Simulation summary

| crystal | space group | system | method | result |
|---|---|---|---|---|
| AlB2-type MgB2 | P6/mmm | (11-20) surface, 10.6 Å film | PW91 | density of states within about 0.2 eV of the Fermi energy 0.297 states/eV per atom |
| Pb4SnSe5 | R-3m | (11-20) surface, 8.6 Å film | DFT (PBE) | electron affinity χ 3.73 eV |